DFT results

Compound	Case	Theory	Remark	Average formation energy per adsorbed species at 13.5 per square nanometre, relative to NH₃ and H₂ in the gas phase [eV]
NH₂ adlayer on Si-terminated CoSi₂(111)	cell cross-section 1.12 nm^2	r2SCAN+rVV10//rev-vdW-DF2	not checked against measurements; the surface itself rearranges; at best metastable in rev-vdW-DF2	-0.37